Calculated properties

Formula & Space group & Case & Theory & Remark & Result \\
\hline
HfSn$_{2}$Se$_{6}$ & P$\bar{3}$1m & two-dimensional (2D) nanosheet, 2 layers & HSE12s & - & ionization potential 6.79 eV \\
HfAt4 & P-1 & Zr substituting for Hf, 1 in 6 & r²SCAN+D3(BJ) & - & substitution energy E$_{sub}$ -0.25 eV \\
Mg4Bi3 & I-43d & neutral Mg vacancy, 28-atom cell, Bi-rich & r²SCAN+SOC & - & E$_{f}$ 0.52 eV \\
YNbAsO (100) & P4/nmm & 9.8 Å film & HISS & - & calculated energy gap 0.00 eV \\
ordered PbS$_{0.8}$Se$_{0.2}$ (100) & I4/m & 9.4 Å film & HSE12 & - & ionization potential 5.07 eV \\
SrNiGe$_{3}$ (100) & I4mm & 8.7 Å film & hybrid DFT (HSE06) & - & E$_{vac}$ − E$_{F}$ 3.89 eV \\
B$_{4}$P$_{3}$N & Imm2 & - & r²SCAN+rVV10 & doubtful: the cell and its end members may not have kept one structure & energy relative to the composition-weighted average of BN and BP in their Fmm2 forms 188.1 meV atom⁻¹ \\
Ru$_{2}$Ge$_{3}$ & I4/mmm & - & SCAN & doubtful: the run may have ended in a false, metastable or unconverged electronic or spin state & density of states within about 0.4 eV of the Fermi energy 0.792 states/eV per atom; maximum spin magnetic moment on a single atom 0.001 μB \\
Ta$_{2}$WGe$_{3}$Si$_{3}$ (001) & C2 & 6.6 Å film & hybrid DFT (HSE06) & - & density of states within about 0.2 eV of the Fermi energy 0.486 states/eV per atom \\
Sc$_{4}$Ir$_{2}$Si & - & thin film exposing the (0001) face, about 15 Å thick (on the ordered crystal's own axes), with Ti for the outermost Sc & hybrid DFT (HSE06) & - & magnetic moment 0.14 μB per atom \\
GeSiCSn (010) & Pmm2 & 9.4 Å film & hybrid DFT (HSE06) & doubtful: it includes the strain energy of another functional's geometry & surface formation energy 1.26 J m⁻² \\
VRh$_{2}$Ga & P4/mmm & Cu incorporated on the Rh sublattice, 1 in 16 & PET-OMAD-S (machine-learned potential) & - & substitution energy E$_{sub}$ 1.27 eV \\